[DFT-r2SCAN] FeBe5 (110) (#216), terminated by a half layer of Be, with FeBe3 beneath: atom-projected moment m of the Fe atoms closest to the surface = 2.37 μB